DFT results

HSE06 on r²SCAN geometries gives an In atom (neighbours O at 2.05, 2.09, 2.15, 2.22 and 2.23 Å; nearest metal In at 3.13 Å; 3.96 Å from the defect) at an O vacancy (charge +1; the missing O was bonded to 2 In and 1 Zn; nearest metals In at 1.6 Å, Zn at 2.1 Å, In at 2.5 Å, In at 2.6 Å and Zn at 2.7 Å) in amorphous In-Zn-O with In:Zn = 5:1 (remark: a learned potential made the glass; it may ionize in a larger cell; this form is never the stable one in HSE06) a s-projected atomic spin population (PAW sphere) of 0.003 electrons, a spin-up minus spin-down p occupancy of the atom's PAW sphere of 0.002 electrons and an on-site d spin population (PAW sphere) of 0.001 electrons.